Calculated properties

Task: estimate the DFT (PBEsol) result for ScGaMgO4 in R3m.
Answer: lowest optical-branch frequency at the BZ center (negative for an imaginary mode) 120.0 cm-1, orientationally averaged electronic relative permittivity ε_r,∞ 3.984, long-wavelength refractive index n_∞ averaged over polarisation directions 1.996 and birefringence (n_e − n_o) -0.078

Q: What does DFT (PBEsol) give for tetragonal CrN in I4/mmm, no. 139 (+1.2% shear strain between [100] and [001])?
A: The magnetization M is 0.00 μB per atom.

Q: What does GFN1-xTB (tight binding) give for monoclinic Al6P2As3Sb in Cm, no. 8 (+1.6% uniaxial strain along [001]) (remark: without LO-TO splitting)?
A: The maximum zone-center phonon frequency (no LO-TO splitting) is 400 cm-1.

Task: estimate the MACE-MPA-0 (machine-learned potential) result for cubic Ba2ZrPbO6 in Fm-3m, no. 225 (-2% biaxial strain in the (111) plane).
Answer: energy relative to the unstrained structure 9.286 meV per atom and average in-plane stress (σ_xx + σ_yy)/2 (tensile > 0) -4.767 GPa